initially bare amorphous Al2O3, after replacing 5.4 O per nm² by 2 F each, 1.11 nm² cell by r2SCAN+rVV10 (remark: a rebuilt layer, which a real surface needn't reach; from a provisional projection; one patch of a glass that a learned potential made; the slab may be too thin) -> average Al-O back-bond ICOHP before surface modification (bonds that stay intact, surface Al that receives 1 added F) -5.49 eV, back-bond strength as mean ICOHP after modification, intact Al–O bonds of surface Al bonded to 1 added F -5.76 eV